When Ca3Pt4In7 [C2/m] is calculated with r²SCAN, the PDOS(E_F) of calcium 3d orbitals per eV per atom of Ca is 0.30, the PDOS(E_F) of platinum 5d orbitals per eV per atom of Pt is 0.22, the PDOS(E_F) of indium 5s orbitals per eV per atom of In is 0.056 and the PDOS(E_F) of indium 5p orbitals per eV per atom of In is 0.39.
When BaAu₂Al₄ [No. 62] is calculated with r²SCAN, the PDOS(E_F) of barium 5d orbitals per eV per atom of Ba is 0.42, the PDOS(E_F) of gold 5d orbitals per eV per atom of Au is 0.059 and the PDOS(E_F) of aluminum 3p orbitals per eV per atom of Al is 0.28.
When Ti₁₂Al₃Sb [No. 47] is calculated with r²SCAN, the PDOS(E_F) of titanium 3d orbitals per eV per atom of Ti is 1.03, the PDOS(E_F) of aluminum 3p orbitals per eV per atom of Al is 0.30, the PDOS(E_F) of antimony 5s orbitals per eV per atom of Sb is 0.017 and the PDOS(E_F) of antimony 5p orbitals per eV per atom of Sb is 0.11.
We ran r²SCAN on LaCu₂ [No. 141] and found that its PDOS(E_F) of lanthanum 5d orbitals per eV per atom of La is 0.99, its PDOS(E_F) of lanthanum 4f orbitals per eV per atom of La is 0.11 and its PDOS(E_F) of copper 3d orbitals per eV per atom of Cu is 0.075.
When Cu₆AlSi [No. 123] is calculated with r²SCAN, the PDOS(E_F) of copper 3d orbitals per eV per atom of Cu is 0.097, the PDOS(E_F) of aluminum 3p orbitals per eV per atom of Al is 0.37 and the PDOS(E_F) of silicon 3p orbitals per eV per atom of Si is 0.54.
When ordered BaRhSn₀.₅Si₀.₅ [No. 99] is calculated with r2SCAN+rVV10, the PDOS(E_F) of barium 5d orbitals per eV per atom of Ba is 0.60, the PDOS(E_F) of rhodium 4d orbitals per eV per atom of Rh is 0.23, the PDOS(E_F) of tin 5s orbitals per eV per atom of Sn is 0.012, the PDOS(E_F) of tin 5p orbitals per eV per atom of Sn is 0.23 and the PDOS(E_F) of silicon 3p orbitals per eV per atom of Si is 0.18.
We ran r²SCAN on Sr₃Al₂SbO₉ [No. 164] and found that its PDOS(E_F) of strontium 4d orbitals per eV per atom of Sr is 0.027, its PDOS(E_F) of aluminum 3p orbitals per eV per atom of Al is 0.004, its PDOS(E_F) of antimony 5s orbitals per eV per atom of Sb is 0.00, its PDOS(E_F) of antimony 5p orbitals per eV per atom of Sb is 0.004 and its PDOS(E_F) of oxygen 2p orbitals per eV per atom of O is 0.36.
When Sr₃RhPd [No. 14] is calculated with r²SCAN, the PDOS(E_F) of strontium 4d orbitals per eV per atom of Sr is 0.36, the PDOS(E_F) of rhodium 4d orbitals per eV per atom of Rh is 0.51 and the PDOS(E_F) of palladium 4d orbitals per eV per atom of Pd is 0.087.
When La₃In₄Ge [No. 140] is calculated with r²SCAN, the PDOS(E_F) of lanthanum 5d orbitals per eV per atom of La is 0.83, the PDOS(E_F) of lanthanum 4f orbitals per eV per atom of La is 0.11, the PDOS(E_F) of indium 5s orbitals per eV per atom of In is 0.036, the PDOS(E_F) of indium 5p orbitals per eV per atom of In is 0.43, the PDOS(E_F) of germanium 4s orbitals per eV per atom of Ge is 0.004 and the PDOS(E_F) of germanium 4p orbitals per eV per atom of Ge is 0.90.
We ran r2SCAN+rVV10 on La₃HfSe₆ [No. 58] and found that its PDOS(E_F) of lanthanum 5d orbitals per eV per atom of La is 0.35, its PDOS(E_F) of lanthanum 4f orbitals per eV per atom of La is 0.079, its PDOS(E_F) of hafnium 5d orbitals per eV per atom of Hf is 0.62 and its PDOS(E_F) of selenium 4p orbitals per eV per atom of Se is 0.032.
When YMg₂Al₆ [No. 191] is calculated with r²SCAN, the PDOS(E_F) of yttrium 4d orbitals per eV per atom of Y is 0.73 and the PDOS(E_F) of aluminum 3p orbitals per eV per atom of Al is 0.31.
When MgAu₄Ga [No. 65] is calculated with r²SCAN, the PDOS(E_F) of gold 5d orbitals per eV per atom of Au is 0.062, the PDOS(E_F) of gallium 4s orbitals per eV per atom of Ga is 0.13 and the PDOS(E_F) of gallium 4p orbitals per eV per atom of Ga is 0.34.
When Y₃Pd₄In₄ [No. 71] is calculated with r²SCAN, the PDOS(E_F) of yttrium 4d orbitals per eV per atom of Y is 0.93, the PDOS(E_F) of palladium 4d orbitals per eV per atom of Pd is 0.16, the PDOS(E_F) of indium 5s orbitals per eV per atom of In is 0.052 and the PDOS(E_F) of indium 5p orbitals per eV per atom of In is 0.45.
When Ti3Si [Cmcm] is calculated with r²SCAN, the PDOS(E_F) of titanium 3d orbitals per eV per atom of Ti is 0.52 and the PDOS(E_F) of silicon 3p orbitals per eV per atom of Si is 0.075.
When VPd₂Pt₆ [No. 12] is calculated with r²SCAN, the PDOS(E_F) of vanadium 3d orbitals per eV per atom of V is 0.83, the PDOS(E_F) of palladium 4d orbitals per eV per atom of Pd is 0.69 and the PDOS(E_F) of platinum 5d orbitals per eV per atom of Pt is 1.12.
When Ba₂RhPt₃Ga₄ [No. 115] is calculated with r²SCAN, the PDOS(E_F) of barium 5d orbitals per eV per atom of Ba is 0.38, the PDOS(E_F) of rhodium 4d orbitals per eV per atom of Rh is 0.26, the PDOS(E_F) of platinum 5d orbitals per eV per atom of Pt is 0.21, the PDOS(E_F) of gallium 4s orbitals per eV per atom of Ga is 0.078 and the PDOS(E_F) of gallium 4p orbitals per eV per atom of Ga is 0.38.
We ran r2SCAN+rVV10 on Li₃Ba₂MgBi₄ [No. 115] and found that its PDOS(E_F) of barium 5d orbitals per eV per atom of Ba is 0.040, its PDOS(E_F) of bismuth 6s orbitals per eV per atom of Bi is 0.013 and its PDOS(E_F) of bismuth 6p orbitals per eV per atom of Bi is 0.16.
When Ca₂Cu₃AgSb₄ [No. 115] is calculated with r²SCAN, the PDOS(E_F) of calcium 3d orbitals per eV per atom of Ca is 0.14, the PDOS(E_F) of copper 3d orbitals per eV per atom of Cu is 0.11, the PDOS(E_F) of silver 4d orbitals per eV per atom of Ag is 0.074, the PDOS(E_F) of antimony 5s orbitals per eV per atom of Sb is 0.034 and the PDOS(E_F) of antimony 5p orbitals per eV per atom of Sb is 0.39.
When TaNb₂Fe [No. 139] is calculated with r²SCAN, the PDOS(E_F) of tantalum 5d orbitals per eV per atom of Ta is 0.58, the PDOS(E_F) of niobium 4d orbitals per eV per atom of Nb is 0.66 and the PDOS(E_F) of iron 3d orbitals per eV per atom of Fe is 0.53.
We ran r²SCAN on La₃Ag₂In [No. 123] and found that its PDOS(E_F) of lanthanum 5d orbitals per eV per atom of La is 1.29, its PDOS(E_F) of lanthanum 4f orbitals per eV per atom of La is 0.11, its PDOS(E_F) of silver 4d orbitals per eV per atom of Ag is 0.081, its PDOS(E_F) of indium 5s orbitals per eV per atom of In is 0.044 and its PDOS(E_F) of indium 5p orbitals per eV per atom of In is 0.33.
When ZnPtTaO₆ [No. 102] is calculated with r²SCAN, the PDOS(E_F) of zinc 3d orbitals per eV per atom of Zn is 0.068, the PDOS(E_F) of platinum 5d orbitals per eV per atom of Pt is 0.83, the PDOS(E_F) of tantalum 5d orbitals per eV per atom of Ta is 0.061 and the PDOS(E_F) of oxygen 2p orbitals per eV per atom of O is 0.28.
We ran r²SCAN on Y2PtGa3 [Cm] and found that its PDOS(E_F) of yttrium 4d orbitals per eV per atom of Y is 0.55, its PDOS(E_F) of platinum 5d orbitals per eV per atom of Pt is 0.18, its PDOS(E_F) of gallium 4s orbitals per eV per atom of Ga is 0.028 and its PDOS(E_F) of gallium 4p orbitals per eV per atom of Ga is 0.27.
When Sc₆CoCu [No. 139] is calculated with r²SCAN, the PDOS(E_F) of scandium 3d orbitals per eV per atom of Sc is 0.89, the PDOS(E_F) of cobalt 3d orbitals per eV per atom of Co is 0.38 and the PDOS(E_F) of copper 3d orbitals per eV per atom of Cu is 0.19.
We ran r²SCAN on WMo₂Cr [No. 99] and found that its PDOS(E_F) of tungsten 5d orbitals per eV per atom of W is 0.27, its PDOS(E_F) of molybdenum 4d orbitals per eV per atom of Mo is 0.37 and its PDOS(E_F) of chromium 3d orbitals per eV per atom of Cr is 0.59.